## heavily P-doped 4H-SiC (P6_3mc) with 6.25% substitution on the Si sublattice (3.0×10²¹ cm⁻³), periodic array of neutral dopants, site beside 4 C (quasi-cubic), at the undoped r2SCAN lattice, site symmetry 3m, no spin-orbit coupling
r2SCAN results
remark: not checked against measurements; another form is close in energy, and other methods may prefer it
doping-induced energy shift of the bottom level of the split CB edge manifold: -0.232 eV
spectral weight of the lowest sublevel of the split CBM: 32 %
E(2nd-lowest split CBM level, doped) − E_CBM(undoped): -0.146 eV
CB-edge spectral weight in the 2nd-lowest split level: 45 %
ΔE on doping (3rd-lowest sublevel of the split CB edge): 0.088 eV
spectral weight of the third-lowest level into which the conduction band edge splits: 21 %

## C2/m β-Ga2O3 with 1.67% Sb substitution on the Ga sublattice (6.3×10²⁰ dopants/cm³), periodic array of neutral dopants, site beside 6 O, at the undoped r2SCAN lattice, site symmetry m, no spin-orbit coupling
LAK on r²SCAN geometries results
remark: not checked against measurements; another form is close in energy, and other methods may prefer it; the conduction band edge is ill-defined
doping-induced energy shift of the bottom level of the split CB edge manifold: -0.972 eV
spectral weight of the lowest sublevel of the split CBM: 29 %
E(2nd-lowest split CBM level, doped) − E_CBM(undoped): 0.286 eV
CB-edge spectral weight in the 2nd-lowest split level: 70 %